Calculated properties

alpha-Al2O3 in R-3c, Hf on Al's site next to a vacancy of Al, charge +2, spin 2, about C1 symmetry, nucleus: O with 3 Al at 1.89 to 1.96 Å, 3.22 Å from the atom with the most spin; HSE06 (remark: the ground state is unsure); isotropic hyperfine parameter a for ¹⁷O: -12.8 MHz; uniaxial hyperfine constant b of the oxygen-17 nucleus (A∥ = a + 2b): -30.8 MHz; CQ(¹⁷O): -13.3 MHz; asymmetry of the EFG tensor: 0.24; net unpaired spin inside the atomic Voronoi polyhedron: 0.804 electrons; atomic s spin population ρs (PAW sphere): 0.012 electrons
HfO2 in Pca21, Si on Hf's site next to interstitial O, charge +1, spin 1/2, about C1 symmetry, nucleus: O with 3 Hf at 1.99 to 2.07 Å, 2.38 Å from the atom with the most spin; PBEsol on HSE06 geometries (remark: the electron may be partly the host's own); isotropic hyperfine parameter a for ¹⁷O: -7.31 MHz; uniaxial hyperfine constant b of the oxygen-17 nucleus (A∥ = a + 2b): -9.34 MHz; CQ(¹⁷O): -1.29 MHz; net unpaired spin inside the atomic Voronoi polyhedron: 0.058 electrons